GFN1-xTB (tight binding) gives Ga4AlAs3PSb (space group Cm) an energy relative to the composition-weighted average of Ga4AlAs4Sb and Ga4AlP4Sb in their Cm forms of -11.54 meV atom⁻¹.